{"compound": "Na3AgFeO3", "space_group": "Cc", "method": "PBE+U", "magnetic moment per atom [μ_B/atom]": 0.5}